Bi2Ca3O in Pbam, (0 1 0) surface
functional: r2SCAN+rVV10
surface energy: 0.6 J/m²

Mo2Er2C3 in C2/m, (3 1 -1) surface
functional: r2SCAN
work function: 3.6 eV

Ga5ZnSc2 in Pbam
functional: r2SCAN
elongation of the equilibrium shape: 1.02
flatness of the equilibrium shape: 1.02
mean surface energy of the equilibrium shape: 1.22 J/m²
formation energy of a 5 nm particle: -0.358 eV per atom
sphericity of the equilibrium shape: 0.95

Cd3Rh4Sc in I4/mmm
functional: r2SCAN
bulk modulus: 154 GPa

ordered Mg0.75Hg0.25Te in R3m
functional: r2SCAN+rVV10
formation energy: -0.8 eV per atom

alpha-germanium telluride
functional: r2SCAN+rVV10
formation energy: 0.0 eV per atom
observed: formation enthalpy -32.64 kJ/mol (298 K)

Ba2HoTaO6 in Fm-3m
functional: G0W0 with the Bethe-Salpeter equation (from r2SCAN)
remark: 4f levels left out
computed optical gap by G0W0 and the Bethe-Salpeter equation: 4.90 eV
energy of the lowest direct exciton by G0W0 and the Bethe-Salpeter equation: 4.90 eV
computed binding energy of the exciton that the optical gap counts: 0.66 eV

Pt3Y5 in C2/c
functional: r2SCAN
density: 8.83 g/cm³
energy above competing phases: 33 meV/atom
cohesive energy: 5.76 eV/atom
states at Fermi level: 0.86 per eV per atom

HfIn24As7Se24 in P1
functional: r2SCAN+rVV10
density: 5.44 g/cm³
energy above competing phases: 111 meV/atom
cohesive energy: 3.32 eV/atom

IrLa4 in Pbcm
functional: PBEsol
density: 8.01 g/cm³
energy above competing phases: 39 meV/atom
states at Fermi level: 1.34 per eV per atom

kesterite copper magnesium tin selenide
functional: r2SCAN+rVV10
volume: 24 Å³ per atom

In7AlAs8 in F-43m, interstitial Ni
functional: r2SCAN+rVV10, against HSE06's band edges
defect's donor level, below the conduction-band bottom: 0.20 eV
defect's deepest level, from the nearer band edge: 0.20 eV

copper manganese arsenide in Pnma, interstitial lithium atom
functional: r2SCAN
remark: may include the filling of a band
voltage for one added Li atom: -1.04 V

Zn5Cu2Ni in P4/mmm
functional: r2SCAN+rVV10
magnetic moment: 0.0 μB per atom

yttrium tritelluride in Cmcm
functional: r2SCAN+D4
bulk modulus: 43 GPa

Hg2SiS4 in I-4
functional: HSE06
computed band gap: 2.2 eV

GaCaH5 in P21
functional: HSE06
computed band gap: 5.3 eV

GaNiO3 in P-1
functional: the filling of voids (a learned potential's choice of filling)
Li atoms taken up per formula unit: 0.5

CoPt4 in I4/mmm, (107) surface
functional: r2SCAN
surface energy: 1.8 J/m²

Cu4TiS4 in I-42m
functional: r2SCANh
volume: 17 Å³ per atom

D022 Pd3V
functional: r2SCAN
largest atomic moment: 1.61 μB
magnetisation: 0.00 T
size of the spin polarisation at Fermi level: 0.00 %
lead of parallel spins over the best other order: -80 meV per magnetic atom

Ni5Y2Si3 in Ibam
functional: r2SCAN
density: 6.31 g/cm³
energy above competing phases: 42 meV/atom
cohesive energy: 5.26 eV/atom
states at Fermi level: 0.56 per eV per atom

AlY in Cmcm, spin polarisation off
functional: r2SCAN
formation energy: -0.5 eV per atom

Au4Pd7Dy in P-1, (1 2 -2) surface
functional: RPBE
work function: 4.6 eV

Cd3Tb in P63/mmc, (0001) surface
functional: r2SCAN
surface energy: 0.9 J/m²

TiHf2Si2 in P4/mbm, (3 0 1) surface
functional: PBEsol
surface energy: 2.4 J/m²

OsZr63 in Im-3m
functional: r2SCAN
remark: the magnetic order is undecided
magnetic moment: 0.0 μB per atom

Cr7HoCa8F40 in P-1
functional: r2SCAN+U
remark: 4f moments left out; the magnetic order is undecided
largest atomic moment: 2.39 μB
magnetisation: 0.04 T
lead of parallel spins over the best other order: -1 meV per magnetic atom

ordered Sn0.5Ge0.5O2 in Cmmm
functional: r2SCAN
electronic permittivity by r2SCAN: 4.14

V7PdCu16Cs8Se32 in P1
functional: r2SCAN+rVV10
remark: the magnetic order is undecided
magnetic moment: 0.0 μB per atom

full-Heusler TiCo2Si
functional: r2SCAN
root-mean-square Fermi velocity: 4.48 10⁵ m/s
plasma frequency along a: 2.99 eV
plasma frequency along b: 2.99 eV
plasma frequency along c: 2.99 eV

Sn3Ac2 in P-1
functional: r2SCAN
remark: another defect is cheaper
energy of the cheapest swap of two unlike atoms: 2.29 eV